Calculated properties

Co1 Ni1 Si4 (#166) by DFT (r2SCAN) => volume per atom 12.6 Å3/atom